Calculated properties

We ran HSE06 on an O vacancy near the interface of SiO2 with the polar basal-plane faces of 4H-SiC, model 3 (5.3 Å into a-SiO2 from interface 1, SiO2/4H-SiC(0001) (Si face), 2 Si neighbors) (remark: one site in one model; shallow levels aren't counted) and found that its thermodynamically stable charge state with EF at the 4H-SiC valence band maximum is 2 e and its defect charge state with the Fermi level at the conduction band edge of 4H-SiC is 0.00 e.